| Compound | System | Functional | Result |
|---|---|---|---|
| layered hexagonal (held flat) GaN with Si on 18.8% of the cation sites and compensating vacancies on 6.25% of the cation sites | stress-free, one quasi-random Ga36Si9N48 cell | r²SCAN+rVV10 | mean Bader charge of Ga 1.71 e; mean Bader charge of Si 3.15 e; mean Bader charge of N -1.88 e |
| layered hexagonal GaN with buckling suppressed by constraint | fully relaxed cell | r²SCAN+rVV10 | mean Bader charge of Ga 1.71 e; mean Bader charge of N -1.71 e |
| wurtzite GaN co-doped with Be (16.7% of cation sites) and Ti (16.7% of cation sites) | fully relaxed Ga32Be8Ti8N48 supercell, one special quasi-random structure | r²SCAN+rVV10 | mean Bader charge of Ga 1.66 e; mean Bader charge of Be 1.73 e; mean Bader charge of Ti 2.04 e; mean Bader charge of N -1.73 e |
| GaN:Mg,Nb (25 and 12.5 cat%, respectively), layered hexagonal structure with the layers fixed flat | fully relaxed Ga30Mg12Nb6N48 supercell, one special quasi-random structure | r²SCAN+rVV10 | mean Bader charge of Ga 1.69 e; mean Bader charge of Nb 2.39 e; mean Bader charge of Mg 1.71 e; mean Bader charge of N -1.78 e |